| Formula | Symmetry | System | Method | Remark | Defect formation energy [eV] |
|---|---|---|---|---|---|
| CaLaAgSe3 | P21/m | neutral Ca vacancy, 24-atom cell, from the pure elements | SCAN+rVV10 | doubtful: it includes the strain energy of another functional's geometry | 6.07 |
| PtZn3 | Pm-3m | neutral H interstitial, 32-atom cell, Pt-rich | rVV10 | doubtful: it includes the strain energy of another functional's geometry | 0.99 |
| Co1 O3 Pd1 | R3̄, #148 | neutral interstitial Co (Coᵢ), 40-atom supercell, elemental reference states | LDA | doubtful: it includes the strain energy of another functional's geometry | 1.01 |
| Ba1 Br2 O6 | C2/c, #15 | neutral missing Br atom (VBr), 36-atom supercell, elemental reference states | r²SCAN+rVV10 | doubtful: it relaxed to a cell whose proportions differ from the given one's by over 8% | 1.45 |
| Hf3RhCoCuAl3 | P-6 | neutral Cu-on-Hf antisite, 27-atom cell, from the pure elements | WC | doubtful: it includes the strain energy of another functional's geometry | 2.17 |
| Hf2PtS3Se3 | - | neutral S vacancy (site 1 of 3) in a sheet, 27-atom cell, from the pure elements | HSE06 | - | 1.97 |
| Co3 Mo2 Ru3 | Amm2, #38 | neutral missing Mo atom (VMo) (site 1 of 2), 32-atom supercell, elemental reference states | SevenNet-0 (machine-learned potential) | - | 2.53 |
| Ga5 Ru1 Y1 | P4/mmm, #123 | neutral He interstitial (Heᵢ), 28-atom supercell, elemental reference states | LDA | - | 0.91 |
| Ti1 W2 | Fd3̄m, #227 | neutral Ti antisite on the W site (TiW), in the titanium-rich limit, using a cell of 24 atoms | mBEEF | doubtful: it includes the strain energy of another functional's geometry | 0.07 |
| Ga5 Mo1 Sc2 | I4mm, #107 | neutral missing Sc atom (VSc), 32-atom supercell, elemental reference states | r2SCAN | doubtful | 1.87 |
| Mg1 Pt2 Si2 | C2/m, #12 | neutral missing Pt atom (VPt), 30-atom supercell, elemental reference states | PBEsol | - | 2.49 |
| Co3 Pt1 Sc2 | P6₃/mmc, #194 | neutral missing Sc atom (VSc), 36-atom supercell, elemental reference states | r2SCAN | doubtful: it includes the strain energy of another functional's geometry | 2.62 |
| Fe1 Pd1 Rh1 Zn1 | F4̄3m, #216 | neutral missing Zn atom (VZn), 32-atom supercell, elemental reference states | PBEsol | - | 2.03 |
| Au1 Pt3 Zn2 | P4/mmm, #123 | neutral O interstitial (Oᵢ), 24-atom supercell, elemental reference states | SevenNet-0 (machine-learned potential) | - | 0.39 |
| Bi1 Ga1 Zn1 | F4̄3m, #216 | neutral N interstitial (Nᵢ), 24-atom supercell, elemental reference states | r²SCAN+SOC | doubtful: it includes the strain energy of another functional's geometry | 1.11 |
| Bi1 Ca2 O6 Sn1 | R3, #146 | neutral missing Ca atom (VCa) (site 1 of 2), 30-atom supercell, elemental reference states | PBEsol | - | 7.02 |
| Al1 Ga2 In5 N8 | P3m1, #156 | neutral missing Ga atom (VGa) (site 2 of 2), 48-atom supercell, elemental reference states | BEEF-vdW | doubtful: it includes the strain energy of another functional's geometry | 6.41 |
| V1 W3 | Fm3̄m, #225 | neutral missing W atom (Va(W)) (next to 8 W), in the tungsten-rich limit, using a cell of 32 atoms | PBEsol | - | 4.46 |
| Zr4C3P | R-3m | neutral Zr vacancy (3-fold site), 32-atom cell, from the pure elements | PET-OMat-S (machine-learned potential) | - | 5.99 |
| Ag2 Cu7 | C2/m, #12 | neutral N interstitial (Nᵢ), in the silver-rich limit, using a cell of 27 atoms | MACE-MPA-0 (machine-learned potential) | - | 1.74 |
| As2 Ba5 | P1̄, #2 | neutral missing Ba atom (VBa) (3-fold site), in the arsenic-rich limit, using a cell of 28 atoms | PBEsol | - | -0.02 |
| GaTaO4 | I41md | neutral Ta-on-Ga antisite, 48-atom cell, from the pure elements | LAK | doubtful: it includes the strain energy of another functional's geometry | -0.88 |
| bismuth selenide (Bi₂Se₃) | P1̄, #2 | neutral missing Se atom (VSe) (4-fold site), in the bismuth-rich limit, using a cell of 30 atoms | LDA | doubtful: it includes the strain energy of another functional's geometry | 1.21 |
| Cs3 Cu1 Rb2 Sb2 | R3̄m, #166 | neutral missing Cs atom (VCs) (next to 4 Cs, 3 Cu, 4 Rb and 3 Sb), 32-atom supercell, elemental reference states | PBEsol | doubtful | 1.04 |